Task: estimate the DFT-PBEsol result for V3Mn2ReCo3Pt3 in P-1 (+1.5% biaxial strain in the (100) plane, other dimensions held) (remark: doubtful).
Answer: electronic DOS in a window of about ±0.4 eV centered on the Fermi energy 0.874 states/eV per atom, spin polarization ratio near the Fermi energy -4.16 %, largest atomic spin magnetic moment 2.384 μB, energy relative to the unstrained structure 10.30 meV atom⁻¹ and average in-plane normal stress (+ tensile, − compressive) 8.382 GPa

Q: What does DFT (r2SCAN) give for Y3InN2 in #194 (at a pressure of 4 GPa)?
A: The electronic DOS in a window of about ±0.4 eV centered on the Fermi energy is 0.314 states/eV per atom.

Task: estimate the DFT (r2SCAN) result for CoTaNbSb3 in #24.
Answer: electronic DOS in a window of about ±0.4 eV centered on the Fermi energy 0.619 states/eV per atom, spin polarization ratio near the Fermi energy -10.44 % and largest atomic spin magnetic moment 1.712 μB

Task: estimate the rev-vdW-DF2 result for W2Pb2S5Se3 in #156 (at a pressure of 1 GPa) (remark: doubtful: this method may have relaxed the cell to another structure than the given one).
Answer: electronic DOS in a window of about ±0.4 eV centered on the Fermi energy 0.545 states/eV per atom

Task: estimate the DFT-PBEsol result for Fe3GaC2 in #194.
Answer: electronic DOS in a window of about ±0.4 eV centered on the Fermi energy 0.695 states/eV per atom, spin polarization ratio near the Fermi energy -31.25 %, G_Hill 80.45 GPa, isotropic Young's modulus in the Voigt–Reuss–Hill (VRH) scheme 214.6 GPa, elastic constant C11 332.4 GPa and elastic constant C12 175.0 GPa

Task: estimate the DFT-PBEsol result for RaIrPtO6 in #163.
Answer: electronic DOS in a window of about ±0.4 eV centered on the Fermi energy 0.634 states/eV per atom, spin polarization ratio near the Fermi energy 7.16 %, largest atomic spin magnetic moment 0.475 μB and energy per atom referenced to the P312 atomic arrangement -0.199 meV atom⁻¹

Task: estimate the DFT-PBEsol result for TaWMo2Co12 in #187 (ε_biax = +2% in the (0001) plane, all other strains zero).
Answer: electronic DOS in a window of about ±0.4 eV centered on the Fermi energy 0.936 states/eV per atom, spin polarization ratio near the Fermi energy -7.36 %, largest atomic spin magnetic moment 0.344 μB, energy relative to the unstrained structure 17.68 meV atom⁻¹ and average in-plane normal stress (+ tensile, − compressive) 12.36 GPa

Task: estimate the r2SCAN+D3(BJ) result for Hf2Zr2S5Te3 in #6 (uniaxial [001] strain of -3.6%, laterally clamped).
Answer: electronic DOS in a window of about ±0.4 eV centered on the Fermi energy 0.153 states/eV per atom, energy relative to the unstrained structure 13.12 meV atom⁻¹ and σ (uniaxial, tension positive) -4.499 GPa

Q: What does BEEF-vdW give for Mn2Ga3 in #164 (nonmagnetic calculation)?
A: The electronic DOS in a window of about ±0.4 eV centered on the Fermi energy is 1.266 states/eV per atom.

Q: What does r2SCAN+D3(BJ) give for WTiMo2S8 in #44 (ε_[001] = +0.8%, uniaxial)?
A: The electronic DOS in a window of about ±0.4 eV centered on the Fermi energy is 0.252 states/eV per atom, the energy relative to the unstrained structure is 0.659 meV atom⁻¹ and the σ (uniaxial, tension positive) is 1.615 GPa.

Task: estimate the optPBE-vdW result for CuAuLi8 in I41/a.
Answer: electronic DOS in a window of about ±0.4 eV centered on the Fermi energy 0.372 states/eV per atom

Q: What does DFT-PBEsol give for YFeCd5 in #123 (ε_biax = +1.6% in the (110) plane, all other strains zero) (remark: not the ground state)?
A: The electronic DOS in a window of about ±0.4 eV centered on the Fermi energy is 0.865 states/eV per atom, the largest atomic spin magnetic moment is 2.615 μB, the energy relative to the unstrained structure is 5.257 meV atom⁻¹ and the average in-plane normal stress (+ tensile, − compressive) is 2.258 GPa.

Task: estimate the DFT-PBEsol result for TiMoHfO9 in #99 (in the TiMoIrO9 lattice).
Answer: electronic DOS in a window of about ±0.4 eV centered on the Fermi energy 0.586 states/eV per atom, spin polarization ratio near the Fermi energy -65.17 % and largest atomic spin magnetic moment 0.680 μB

Q: What does DFT (r2SCAN) give for NbTa5Mo6 in #71 ([001]–[010] shear strain: +1.8%)?
A: The electronic DOS in a window of about ±0.4 eV centered on the Fermi energy is 0.724 states/eV per atom, the energy relative to the unstrained structure is 0.964 meV atom⁻¹ and the shearing stress (τ) is 1.037 GPa.

Task: estimate the revTPSS result for Ru2NiRhAl2 in #99 (at a pressure of 5 GPa).
Answer: electronic DOS in a window of about ±0.4 eV centered on the Fermi energy 0.856 states/eV per atom

Task: estimate the r2SCAN+rVV10 result for CoPdCu4Zn6 in I4/mmm.
Answer: electronic DOS in a window of about ±0.4 eV centered on the Fermi energy 0.327 states/eV per atom

Task: estimate the DFT (LDA) result for WSi2 in Pnma (+0.8% biaxial strain in the (001) plane).
Answer: electronic DOS in a window of about ±0.4 eV centered on the Fermi energy 0.103 states/eV per atom, energy relative to the unstrained structure 2.472 meV atom⁻¹ and average in-plane normal stress (+ tensile, − compressive) 3.567 GPa

Q: What does OFR2 give for CuWS4 in #13 (at a pressure of 2 GPa)?
A: The electronic DOS in a window of about ±0.4 eV centered on the Fermi energy is 0.489 states/eV per atom.

Q: What does WC give for IrCoSi4 in R-3m?
A: The electronic DOS in a window of about ±0.4 eV centered on the Fermi energy is 0.344 states/eV per atom.

Q: What does OFR2 give for C20H20AsF6O4S12 in #2 (at a pressure of 3 GPa)?
A: The electronic DOS in a window of about ±0.4 eV centered on the Fermi energy is 0.067 states/eV per atom.

Task: estimate the TM result for MgCo2AsP in #42 (ordered, space group Fmm2).
Answer: electronic DOS in a window of about ±0.4 eV centered on the Fermi energy 0.447 states/eV per atom, spin polarization ratio near the Fermi energy 15.79 % and largest atomic spin magnetic moment 0.551 μB

Task: estimate the DFT (r2SCAN) result for Sc4SiGe3 in Cm (Imm2 order).
Answer: electronic DOS in a window of about ±0.4 eV centered on the Fermi energy 0.478 states/eV per atom and energy per atom referenced to the Cm atomic arrangement -0.564 meV atom⁻¹

Task: estimate the hybrid DFT (HSE06) result for Ta4CrW3N4 in I4mm.
Answer: electronic DOS in a window of about ±0.4 eV centered on the Fermi energy 0.227 states/eV per atom

Q: What does vdW-DF3-opt1 give for PdPt3Si4 in #2?
A: The electronic DOS in a window of about ±0.4 eV centered on the Fermi energy is 0.251 states/eV per atom.